LuNi7O12 (space group Im-3, #204) was studied in HSE06, where its largest spin moment on one atom equals 1.096 μB. Ga2Al5P7 (space group R3m, #160) (-2% [11-20] uniaxial strain) was studied in r2SCAN, where its mean electron mass equals 0.35 electron masses. Within PBEsol, Rb2TeSeS4 (space group P1) (-2.4% uniaxial strain along [001]) is found to have a mean electron mass of 0.90 electron masses. GaB2 (space group P6/mmm, #191) was studied in r2SCAN, where its volume equals 9.4 Å³ per atom.